DFT results

Li4CoF7 (F-43m), +1.5% biaxial strain in the (001) plane; GGA-PBE (remark: doubtful: the cells may differ in a second way, such as a distortion that only some of them made, so their differences needn't come from the stated change); energy relative to the unstrained structure: -4.937 meV per atom; mean in-plane stress σ∥ (positive = tensile): 0.378 GPa
Ga6P4SbAs (Pm, #6), -3.6% biaxial strain in the (001) plane, other dimensions held; MACE-MPA-0 (machine-learned potential); energy relative to the unstrained structure: 33.56 meV per atom; mean in-plane stress σ∥ (positive = tensile): -7.121 GPa